First-principles data

- bare (010) surface of NiSi (space group Pnma, b < a and b < c), surface Ni atom (bonded to 4 Si, and to Cl of the adsorbate; 0.1 Å above the adsorbate-free surface's top heavy atom) beside intact adsorbed WCl5, 0.89 nm⁻² coverage: r2SCAN+rVV10 (remark: the thin slab distorts; the surface is metastable, as it has a lower form; at best metastable, as a reacted form is lower) shortest bond length Ni-Si 2.24 Å, longest bond length Ni-Si 2.39 Å, bond length Ni-Cl (to the adsorbate) 2.37 Å